trigonal Zn₆NiSr₂ (space group No. 164) by r2SCAN => Ni 3d electron count per atom (filled states) 9.1, occupied Ni 3d band centre relative to EF -1.56 eV, Zn 3d electron count per atom (filled states) 10, occupied Zn 3d band centre relative to EF -7.40 eV